1. NdSmCl₃ (space group C2/m): r²SCAN+rVV10 electron effective mass m_e* along the b direction 1.0 m₀, effective electron mass at 13° to the c direction 1.7 m₀, CB effective mass m_e* at 13° from the a* direction 6.6 m₀
2. Rb₃Ce₂NpS₆ (space group C2/m): r²SCAN+rVV10 5f-projected electron count per Np site in the occupied bands 4.2, DOS-weighted average of E − E_VBM over occupied Np 5f states -0.78 eV, 3p-projected electron count per S site in the occupied bands 4.8, DOS-weighted average of E − E_VBM over occupied S 3p states -3.14 eV
3. AgPuI₄ (space group P2/m): r²SCAN+rVV10 magnetic moment 0.0 μ_B/atom
4. Cr₂RhIr₅ (space group Amm2): DFT-r2SCAN calculated electronic band gap E_g with SOC included 0.00 eV